{"formula": "GaN(0001), with OH on three in four of the top Ga atoms and H2O on the rest, after adsorbing 5.7 HF per nm²", "case": "1.05 nm² cell", "xc": "r2SCAN+rVV10", "remark": "a rebuilt layer, which a real surface needn't reach; from a provisional projection; the polar slab has an unscreened field; the starting surface has a lower form", "mean ICOHP of the intact back bonds to N before the modification (lifted surface Ga bonded to 2 F of the added atoms) [eV]": -5.64, "mean ICOHP of the intact back bonds to N after the modification (lifted surface Ga bonded to 2 F of the added atoms) [eV]": -4.18}